Simulation summary

RPBE on r2SCAN geometries predicts that gold impurity atoms dissolved in orthorhombic Rh1 Si1 in Pnma (chemical potentials bounded by the elemental phases or spontaneous vacancy formation, competing compounds not considered) (remark: the same calculation in r2SCAN missed its lab check; this route is in doubt) has an activation energy for Rh-vacancy-mediated diffusion at equilibrium under Rh-rich conditions, referenced to the most stable site of 5.33 eV and an activation energy for Rh-vacancy-mediated diffusion at equilibrium under Si-rich conditions, referenced to the most stable site of 3.61 eV. DFT (r2SCAN) gives dissolved La in RhAl in Pm-3m (rich limits set by the pure elements or spontaneous vacancies, ignoring other compounds) (remark: this method missed its lab check; may not be converged with the cell's size; this route is in doubt) an activation energy for Rh-vacancy-mediated diffusion at equilibrium under Rh-rich conditions, referenced to the most stable site of 9.06 eV and an activation energy for Rh-vacancy-mediated diffusion at equilibrium under Al-rich conditions, referenced to the most stable site of 3.71 eV.